DFT results

Q: What does evGW0@r2SCAN give for tetragonal CdHgTe₂ (P4̄m2, No. 115) (1/1 SL)?
A: The calculated E_g is 0.58 eV.

As measured, Ta2Ni (I4/mcm) has a band gap of 0 eV (C16, a metal, no gap).
Task: estimate the rVV10 result for CuAl2-type Ta₂Ni.
Answer: calculated E_g 0.00 eV

Q: What does SOGGA give for cubic Sr₂AuSb (Fm3̄m, No. 225)?
A: The ΔE_f is -0.85 eV/atom.

Q: What does r2SCAN+D3(BJ)-ATM give for monoclinic Mg₂Zn₃HgO₆ (C2, No. 5)?
A: The electron band mass is 0.23 m₀.

Q: What does PBEsol give for monoclinic Sn₃Se₄ (C2/m, No. 12)?
A: The lowest q = 0 optical phonon frequency ν_opt (minus sign if imaginary) is 52.24 cm⁻¹.

Task: estimate the MACE-MPA-0 (machine-learned potential) result for orthorhombic Pb₄SeS₂Te (Cmmm, No. 65).
Answer: ΔE_f -0.48 eV/atom

Task: estimate the PBEsol result for orthorhombic Ca₂Pd₂Zn (Immm, No. 71).
Answer: lowest q = 0 optical phonon frequency ν_opt (minus sign if imaginary) 93.49 cm⁻¹, λ_ep 0.195 and electronic mean free path ℓ at 300 K 16.93 nm

Q: What does r2SCAN-L give for tetragonal MgTa₂Zr (P4mm, No. 99) (remark: doubtful)?
A: The mean Fermi velocity ⟨v_F⟩ is 2.574 10⁵ m/s.

Q: What does vdW-DF2 give for 1T-tin(IV) sulfide (uniaxial [112̄0] strain of +0.8%)?
A: The energy difference ΔE with respect to the unstrained lattice is 0.429 meV per atom and the uniaxial stress (tension positive) is 0.658 GPa.

Task: estimate the PBEsol result for tetragonal YCuOTe (P4/nmm, No. 129) (under an applied pressure of 5 GPa).
Answer: lowest q = 0 optical phonon frequency ν_opt (minus sign if imaginary) 66.34 cm⁻¹

Q: What does PET-OMat-S (machine-learned potential) give for orthorhombic NbAl (Cmcm, No. 63)?
A: The lowest q = 0 optical phonon frequency ν_opt (minus sign if imaginary) is 120.2 cm⁻¹.

Task: estimate the r2SCAN result for monoclinic BaCuBiTe₃ (P2₁/m, No. 11).
Answer: lowest q = 0 optical phonon frequency ν_opt (minus sign if imaginary) 30.36 cm⁻¹, Tr(κ_L)/3 at 300 K 0.567 W m⁻¹ K⁻¹ and directionally averaged lattice thermal conductivity at 300 K without isotope scattering 0.567 W m⁻¹ K⁻¹

Q: What does AFQMC give for rhombohedral KClF₂ (R3̄m, No. 166)?
A: The cohesive energy is 2.710 eV/atom.

Q: What does LDA give for monoclinic CaGaAlSe₂S₂ (P2₁, No. 4)?
A: The mean atomic volume is 23.4 Å^3/atom.

Q: What does r2SCAN give for Ga2Se2Te (I41md) (-1% uniaxial strain along [001]) (remark: without LO-TO splitting)?
A: The highest Γ-point phonon frequency is 286 cm⁻¹.

Q: What does PET-OMat-S (machine-learned potential) give for monoclinic SrCa₅S₂Se₄ (C2/m, No. 12)?
A: The bulk modulus B is 48 GPa.

Task: estimate the LDA result for orthorhombic TiAg (Pmma, No. 51) (biaxially strained by +2.4% in the (010) plane).
Answer: calculated E_g 0.00 eV

Task: estimate the r2SCAN result for tetragonal Ba₃CaS₄ (P4/mmm, No. 123).
Answer: electron band mass 0.46 m₀

Q: What does PBE0 give for Cs4HgP2 (R-3m)?
A: The calculated direct gap E_g,dir is 2.319 eV.

Task: estimate the PBEsol result for wurtzite beryllium sulphide (biaxially strained by +0.75% in the (112̄0) plane).
Answer: energy difference ΔE with respect to the unstrained lattice 0.916 meV per atom and half-trace of the in-plane stress tensor (compression negative) 1.628 GPa

Task: estimate the PET-OMAD-S (machine-learned potential) result for monoclinic ZnCdHgAsI₃ (Pm, No. 6).
Answer: S-wave velocity of the polycrystalline material 1.120 km/s and θ_D from the mean sound velocity 114.1 K

Q: What does SevenNet-0 (machine-learned potential) give for monoclinic RhPt₅ (C2/m, No. 12)?
A: The lowest q = 0 optical phonon frequency ν_opt (minus sign if imaginary) is 51.08 cm⁻¹.

Q: What does mBEEF give for trigonal LiSrCuF₆ (P312, No. 149) (uniaxial [11̄00] strain of +2.25%)?
A: The magnetic moment per atom is 0.22 μ_B/atom.

Task: estimate the SevenNet-l3i5 (machine-learned potential) result for rhombohedral strontium hexafluoroplumbate (R3̄, No. 148).
Answer: ΔE_f -2.74 eV/atom